Calculated properties

formula & case & theory & remark & result \\
\hline
α-cristobalite SiO₂(101) with 4.9 Si-H groups per nm² & C atom (in C2H5O2; bonded to H, 2 O and C) of reacted acetic acid (turned into C2H5O2 (with H from the slab, on Si)), coverage 0.61 per nm² & HSE06 ΔSCF on r2SCAN+rVV10 geometries & not checked against measurements; other products may be lower & chemical shift ΔEb of the carbon 1s binding energy relative to carbon bonded to 2 oxygen atoms and to carbon in AcOH vapour -1.84 eV \\
H-capped Si(111) with H bonded 1:1 to the top-layer Si atoms & C atom (in C2H2F3O2; bonded to 3 F and C) of reacted CF3COOH (turned into C2H2F3O2 (with H from the slab, on Si)), coverage 0.87 per nm² & r2SCAN ΔSCF on r2SCAN+rVV10 geometries & not checked against measurements; other products may be lower & chemical shift ΔEb of the carbon 1s binding energy relative to carbon bonded to 3 fluorine atoms and to carbon in CF₃COOH vapour -2.10 eV; initial-state C 1s binding energy shift with respect to C bound to 3 F and another C in gaseous CF₃COOH -0.71 eV; relaxation contribution to the C 1s chemical shift, referenced to carbon bonded to 3 F and one C in the free CF₃COOH molecule -1.39 eV \\
hydroxylated (0001) surface of wurtzite ZnO with 5.6 bridging OH groups per nm² & C atom (in C9H17N2Zr; bonded to 3 H and N; one of 4 alike) of the adsorbed product of the step O-H* + ZrCp(NMe2)3 → O-Zr(C5H5)(NMe2)2* + HNMe2, coverage 0.92 per nm² & PBEsol ΔSCF on r2SCAN+rVV10 geometries & not checked against measurements; the slab has an unscreened polarization field; the product may have lower forms & ΔEB(C 1s) vs. gas-phase CpZr[N(CH3)2]3 (C bonded to 3 H and N) -2.60 eV \\
bare β-Ga₂O₃ (010) surface & C atom (bonded to 3 H and C; one of 2 alike) of intact adsorbed iPrOH, coverage 0.73 per nm² & PBEsol ΔSCF on r2SCAN+rVV10 geometries & not checked against measurements; the surface is metastable, as it has a lower form & core-level C 1s binding-energy shift relative to C bonded to 3 H and C in gaseous iPrOH, a mean over 2 such atoms 0.03 eV \\
clean Co(0001) surface & C atom (bonded to 3 H and Al) of intact adsorbed AlMe2Cl, coverage 1.19 per nm² & RPBE ΔSCF on r2SCAN+rVV10 geometries & not checked against measurements; partly dissociated, with a bond stretched by over 18%; at best metastable, as a reacted form is lower; the hole is probably overscreened in this small cell & C 1s CLS (reference: C bonded to 3 H and Al in AlMe2Cl gas, WF of the adsorbate-free surface added) -1.49 eV \\
clean Ru(0001) surface & C atom (bonded to 3 H and C) of intact adsorbed HNEtMe, coverage 0.99 per nm² & RPBE ΔSCF on r2SCAN+rVV10 geometries & not checked against measurements & core-level C 1s binding-energy shift (relative to C bonded to 3 H and C in gaseous HNEtMe, after adding the adsorbate-free surface's work function) -1.01 eV \\
distorted form of the adsorbate-free c-TaN(100) surface & C atom (bonded to 2 H, C and Al, and to Ta of the surface; one of 2 alike) of intact adsorbed AlEt3, coverage 0.65 per nm² & RPBE ΔSCF on r2SCAN+rVV10 geometries & not checked against measurements; the thin slab distorts; the surface is metastable, as it has a lower form; the slab is probably too thin, so it may be 0.4 eV off & core-level C 1s binding-energy shift (relative to C bonded to 2 H, C and Al in gaseous AlEt3, after adding the adsorbate-free surface's work function) -1.45 eV \\
bare, unpassivated (100) TiN & C atom (in C2H6N; bonded to 3 H and N; one of 2 alike) of the adsorbed product of the step W(NtBu)2(NMe2)2 → W(NtBu)2(NMe2)* + NMe2*, coverage 0.86 per nm² & RPBE ΔSCF on r2SCAN+rVV10 geometries & not checked against measurements; the product may have lower forms; the hole is probably overscreened in this small cell & core-level C 1s binding-energy shift (relative to C bonded to 3 H and N in gaseous W(NtBu)2(NMe2)2, after adding the adsorbate-free surface's work function) -2.32 eV \\